HfSiO4 [Cmmm] | PBE0@PBE | calculated bandgap energy: 4.43 eV; vs experimental value: HfSiO4 (amorphous): band gap = 6.0 eV
C40 Sn2Hf (0001), 12.8-Å-thick slab | GGA-PBEsol | DOS within ~0.2 eV of EF: 0.616 states/eV per atom
ordered Al0.25Ga0.75P0.5As0.5 [Fmm2] | HSE | calculated bandgap energy: 1.99 eV
Sn3CuAu2 (10-10) [P-3m1], 7.4-Å-thick slab | GGA-PBEsol | ⟨dNN⟩: 2.663 Å | film thickness t from the outermost nuclear positions: 5.963 Å | shortest interatomic contact: 2.599 Å
PdTa2S4Se2 [C2/m], sheet, 1 layer | LDA (remark: doubtful: the average over energy may be far from the value at the Fermi level itself, and can even change the other way) | DOS within ~0.2 eV of EF: 0.143 states/eV per atom
Co2W2BAs [Pmn2_1] | LDA | DOS within ~0.4 eV of EF: 0.667 states/eV per atom
rutile-type RuO2, Sb_Ru, substituted fraction x = 1/8 | GGA-PBEsol | ΔE_sub: -0.66 eV
Mg4Ti2SiGeO12 [R3] | GGA-PBE | second-order elastic constant C33: 273.9 GPa | second-order elastic constant C44: 75.29 GPa | maximum zone-centre phonon frequency ω_max of the modelled cell: 757.4 cm⁻¹
L10 PtNi [P4/mmm], neutral v_Pt, 32-site supercell | r²SCAN | DOS within ~0.4 eV of EF: 0.951 states/eV per atom | spin polarization ratio near the Fermi energy: -58.12 % | net spin magnetization integrated over the cell: 20.4 μB | maximum site-projected spin moment: 1.054 μB
ZnGeN2 [R3m] | GGA-PBE | enthalpy of formation: 0.02 eV atom⁻¹
Ni2Pd2PtFe (100) [C2], 8.7-Å-thick slab | GGA-PBE | work function φ: 5.02 eV
Ag2Li3F5 [Immm] | GGA-PBEsol | a: 2.873 Å | lattice parameter b: 4.398 Å | unit cell dimension c: 16.56 Å | theoretical density: 5.263 g cm⁻³ | ⟨dNN⟩: 2.042 Å | mean bond length at the Ag site for 6-fold coordination: 2.469 Å
NiCuAl [P3m1] | GGA-PBE | a: 2.685 Å | unit cell dimension c: 6.039 Å
ThCo2Sn2 [P4/nmm], (100) surface, 6.6 Å film | SevenNet-l3i5 (machine-learned potential) | γ_surf: 1.13 J/m²
PbCdSSe [P3m1] | r²SCAN | enthalpy of formation: -0.62 eV atom⁻¹
NiCoFe2 (110) [P4/mmm], 8.1-Å-thick slab | LDA (remark: doubtful: the cells may differ in a second way, such as a distortion that only some of them made, so their differences needn't come from the stated change) | work function φ: 5.15 eV
Li4Nb3Mn3Te2O16 [Cm] | r²SCAN (remark: not the ground state) | calculated largest eigenvalue gap in the neighborhood of the Fermi level: 0.914 eV | calculated E_LUMO − E_HOMO: 0.914 eV
Ti2CoMgO6 [R3] | GGA-PBE | magnetic moment per atom: 0.30 Bohr magnetons per atom
HfZnO3 [R3c] | GGA-PBE | electron band mass: 0.40 m_e
vacancy-ordered double perovskite MoCs2Cl6, neutral Cl_i, 36-atom supercell, elemental reference states | GGA-PBEsol (remark: doubtful: it includes the strain energy of another functional's geometry) | energy of formation: 0.34 eV
arsenopyrite (FeAsS), (010) surface plane, 14.0-Å-thick slab | r²SCAN (remark: doubtful: it includes the strain energy of another functional's geometry) | γ_surf: 1.31 J/m²
Al7GaTe3Se3S2 [Pm] | PET-OMAD-S+D3(BJ) (machine-learned potential) | V/N: 24.5 A^3/atom
Cu5In3O4 [P2] | SevenNet-0 (machine-learned potential) | enthalpy of formation: -0.54 eV atom⁻¹
Pt2SnTiS2Se6 [Cm] | LDA (remark: doubtful: it includes the strain energy of another functional's geometry) | alloy formation enthalpy from the C2/m parent compounds SnPtSSe3 and TiPtSSe3: 31.36 meV per atom
half-Heusler ScAuSn [F-43m], (110) surface, 11.3 Å film | vdW-DF-C09 | work function φ: 4.02 eV
Al8PtCoRh4Ru2 [I4mm] | r²SCAN | DOS within ~0.4 eV of EF: 0.237 states/eV per atom | spin polarization ratio near the Fermi energy: 4.46 % | maximum site-projected spin moment: 1.150 μB
Al2CuNiPt (11-20) [P3m1], 4.1-Å-thick slab | GGA-PBEsol | DOS within ~0.2 eV of EF: 0.497 states/eV per atom
AlB2-type YB2, Sc_Y, substituted fraction x = 1/8 | LDA | DOS within ~0.4 eV of EF: 0.343 states/eV per atom
ordered W0.75Mo0.25S2 [Pmm2], Nb_W (site 2 of 3), substituted fraction x = 1/6 | PBE+D3(BJ) | ΔE_sub: -0.67 eV
SiC [Cm], neutral v_Si (site 5 of 5), 30-atom cell, Si-rich growth conditions | SCAN (remark: doubtful: it includes the strain energy of another functional's geometry) | energy of formation: 1.29 eV
Zr2Y2O7 [Fd-3m] | PW91 (remark: doubtful) | orientationally averaged effective hole mass (harmonic average): 1.261 m_e
Si2CGe (11-20) [R3m], 10.0-Å-thick slab | revPBE (remark: doubtful) | DOS within ~0.2 eV of EF: 0.322 states/eV per atom